With r2SCAN, we obtain for ScZrTiOs3 (Amm2) a ρ of 12.91 g/cc, an E_compound − E_competing phases of 35 meV per atom, a cohesive energy E_c of 7.02 eV per atom and an electronic density of states at the Fermi level N(E_F) of 0.32 per eV per atom.
Calculations on a Mo0.75W0.25Te2/MoSe2 heterobilayer with HSE06 with r2SCAN's spin-orbit shift yield a calculated energy gap of the bottom layer of 1.79 eV and a calculated energy gap of the top layer of 1.33 eV.
Calculations on amorphous SiO2/HfO2 with a mixed-oxide dipole layer (75% Ga, 25% Tl) with r2SCAN (remark: a learned potential made the glass) yield a change in thickness on adding the layer of 2.25 angstrom and a per-cation energy referenced to the corresponding crystalline oxide of -0.034 eV.
Calculations on LiF(100) contacted by TiN(100) with r2SCAN+rVV10 with HSE06 band edges (remark: this method failed a lab check: a barrier's change between two metals on one substrate) yield an electron barrier height of 4.74 eV and a hole barrier height of 7.11 eV.
With r2SCAN, we obtain for Ta2Si (P63/mmc) a volume per atom of 16.7 Å³ per atom.
Experimentally, the interface of AlAs with ZnSe has a valence band offset of 0.2 eV (in size, (001) face, Se-rich interface). With r2SCAN+rVV10 with HSE06 band edges, we obtain for F-43m ZnSe(110) on F-43m AlAs(110) a valence band offset (film relative to the substrate) of -0.535 eV and a conduction band offset (film relative to the substrate) of -0.173 eV.
Calculations on NiWO4(010)/Si2N2O(010) with r2SCAN+rVV10 yield an ideal work of separation (W_sep) of 2.28 J/m^2, a shortest film–substrate distance of 1.74 angstrom and an interface dipole Δ of -1.89 eV.
Calculations on W6RuC7 (P-6m2) with r2SCAN (remark: the crystal is unstable) yield a reaction exothermicity with solid nickel of 0.05 eV per Ni atom.
With r2SCAN+rVV10, we obtain for Ta2N(10-10)/SnO2(100), coincidence cell 2 a shortest film–substrate distance of 1.88 angstrom and an interface dipole Δ of -1.77 eV.
Calculations on Nd2O3(0001)/YOF(01-12), coincidence cell 2 with r2SCAN+rVV10 yield an ideal work of separation (W_sep) of 2.02 J/m^2, a shortest film–substrate distance of 2.32 angstrom and an interface dipole Δ of -0.698 eV.
Calculations on tetragonal HfO2(100) contacted by Ag(111), coincidence cell 4 with r2SCAN+rVV10 with HSE06 band edges (remark: this method failed a lab check: a barrier's change between two metals on one substrate) yield an electron barrier height of 2.74 eV and a hole barrier height of 3.57 eV.
Calculations on GaF3(10-14)/SrTiO3(110) with r2SCAN+rVV10 yield an ideal work of separation (W_sep) of 2.04 J/m^2, a shortest film–substrate distance of 1.79 angstrom and an interface dipole Δ of 2.92 eV.